Simulation summary

PET-MAD-S 1.6 (machine-learned potential) run on Cu4As (I4/m) finished: shear modulus (Hill average) = 31.24 GPa, Young's modulus (Hill average) = 86.13 GPa, elastic constant C11 = 160.7 GPa, elastic constant C12 = 98.54 GPa, elastic constant C13 = 97.03 GPa, elastic constant C33 = 157.3 GPa
DFT (r2SCAN) run on ZrNiB₄ (Cmmm), substitutional Co on the Ni site, 1 in 4 finished: substitution energy = -0.25 eV